Crystal & Case & Theory & Remark & Result \\
\hline
low-density non-crystalline InGaZnO4 (mass density 5.53 g/cm³) & O atom (neighbours Zn at 1.91 Å (which has 4 O), In at 2.05 Å (4 O), In at 2.25 Å (6 O), In at 2.52 Å (6 O)), defect-free, melt-quenched sample 6, broadened by 1 eV, energy scale aligned to the experimental peak of ZnO & r2SCAN with a full core hole & such values missed their lab check; a learned potential made the glass & onset energy of the oxygen K-edge NEXAFS spectrum at the 0.25 Mb level 531.39 eV; center of gravity of the O K-edge absorption from 528 to 548 eV 538.53 eV; location of the 1st of 4 maxima in the O K-edge absorption cross-section 533.3 eV; hν at the 2nd of 4 O K-edge absorption maxima 535.2 eV; O K-edge XAS peak energy E_peak (3rd of 4) 537.2 eV; location of the 4th of 4 maxima in the O K-edge absorption cross-section 542.0 eV \\
amorphous phase of In-Ga-Zn-O with 1:4:1 cation stoichiometry & O atom (neighbours Ga at 1.83 Å (which has 4 O), Ga at 1.88 Å (5 O), Ga at 1.95 Å (5 O)), defect-free, melt-quenched sample 4, broadened by 1 eV, energy scale aligned to the experimental peak of ZnO & r2SCAN with a full core hole & such values missed their lab check; a learned potential made the glass & onset energy of the oxygen K-edge NEXAFS spectrum at the 0.25 Mb level 532.53 eV; center of gravity of the O K-edge absorption from 528 to 548 eV 539.42 eV; location of the 1st of 2 maxima in the O K-edge absorption cross-section 533.9 eV; hν at the 2nd of 2 O K-edge absorption maxima 539.5 eV \\